First-principles data

At the DFT (LDA) level, Ge substituting for Al (4-fold site) in θ-Al2O3 (C2/m) (1 in 24) shows a net spin magnetization integrated over the cell of 1 μB and a highest spin magnetic moment among all atomic sites of 0.157 μB. According to SCAN+rVV10, rhombohedral Ba8Pd3Cu (R-3m) has a DOS near E_F (about ±0.4 eV) of 0.748 states/eV per atom. At the optB88-vdW level, tetragonal TaSiTe (P4/nmm) (remark: doubtful: it includes the strain energy of another functional's geometry) shows a heat of formation of -0.3 eV/atom. According to DFT (PBEsol), trigonal CsTlZn2Sb2 (P-3m1) (remark: without LO-TO splitting) has an ω_max(Γ) of 203 cm^-1. At the HSE12 level, a (11-20)-oriented surface of rhombohedral KCd2Zn2As3 (R-3m) (slab thickness = 6.3 Å) shows an IP of 4.8 eV. According to LAK, a neutral missing Hf atom (VHf) (next to 6 N) in trigonal HfNbCN (P3m1) (32 atoms per supercell) has a DOS near E_F (about ±0.4 eV) of 0.305 states/eV per atom. At the DFT (PBEsol) level, monoclinic Hg2ZnCd7S4Se6 (Cm) shows an energy of mixing ΔE_mix (reference states: HgZn4S2Se3 and HgCd4S2Se3, both in space group R3m) of 1.859 meV/atom. At the SevenNet-l3i5 (machine-learned potential) level, the (100) surface of MgPt2Ni (I4/mmm) (3.9 Å film) shows a surface energy γ of 1.6 J/m2. According to hybrid DFT (HSE06), a (1 0 1)-oriented surface of tetragonal NbRu5Al4 (P4/mmm) (slab thickness = 8.9 Å) has a computed bandgap of 0.0 eV. According to hybrid DFT (HSE06), CsRb2Mg12As9 (Cmmm) has an energy of mixing ΔE_mix (reference states: CsMg4As3 and RbMg4As3, both in space group P4/mmm) of 0.666 meV/atom. At the DFT (r2SCAN) level, a neutral missing Co atom (VCo) (site 2 of 2) in tetragonal Co4PtAl5 (P4/mmm) (vs. pure elements, 40 atoms/cell) shows an energy of formation of 1.3 eV. According to WC, BaSrPt2Al12 (I4/mmm) has a DOS near E_F (about ±0.4 eV) of 0.283 states/eV per atom. According to DFT (r2SCAN), the (10-10) surface of Ca2PdAl3 (P63/mmc) (9.7 Å film) has a DOS near E_F (about ±0.2 eV) of 0.467 states/eV per atom. According to r2SCAN+D4, orthorhombic AgCu2Al4 (Fmm2) has a volume of 14 Å³/atom. According to hybrid DFT (HSE06), the (100) surface of Mg2Cd2ZnS5 (Imm2) (8.0 Å film) has a ⟨d_NN⟩ of 2.395 Å, a film thickness t from the outermost nuclear positions of 6.881 Å and a shortest interatomic contact of 2.301 Å. At the DFT (r2SCAN) level, a neutral missing Co atom (VCo) in cubic ScCoPdAl (F-43m) (32 atoms per supercell) shows a mean outward NN displacement Δr around the defect of -0.005 Å and a maximum host-atom displacement Δr_max of 0.094 Å. At the DFT (PBEsol) level, monoclinic AgGe2P3 (Cc) shows a computed bandgap of 0.0 eV. According to DFT (LDA), a neutral As-on-Ga antisite (AsGa) (site 2 of 4) in monoclinic Ga8AsSb7 (P2) (vs. pure elements, 32 atoms/cell) (remark: doubtful: it includes the strain energy of another functional's geometry) has an energy of formation of 1.4 eV. At the DFT (r2SCAN) level, a (1 1 0)-oriented surface of orthorhombic MnZn2N3 (Cmc2_1) (slab thickness = 9.4 Å) (remark: not the ground state) shows a CBM depth below vacuum of 4.4 eV. At the DFT (PBEsol) level, SrTaIr2Al (I-4m2) shows a DOS near E_F (about ±0.4 eV) of 0.740 states/eV per atom. At the BLYP level, rhombohedral MnZnTi2O6 (R3) shows a highest spin magnetic moment among all atomic sites of 4.306 μB. According to hybrid DFT (HSE06), a (0 1 0)-oriented surface of monoclinic BaPbHgO2Br2 (Cm) (slab thickness = 8.2 Å) has a CBM depth below vacuum of 2.0 eV. At the DFT (PBEsol) level, a (10-11)-oriented surface of rhombohedral Ba4Zn2In (R-3m) (slab thickness = 14.6 Å) shows an electron work function of 2.4 eV. According to DFT (r2SCAN), trigonal InGa4AlN6 (P3) has a computed bandgap of 2.2 eV.